Simulation summary

| crystal | space group | functional | frequency of the lowest Γ-point optical mode (negative values denote imaginary frequencies) [cm-1] |
|---|---|---|---|
| LaCoC | #14 | PET-OMat-S (machine-learned potential) | 62.22 |
| Ti2V2CN3 | #166 | PBEsol | 118.8 |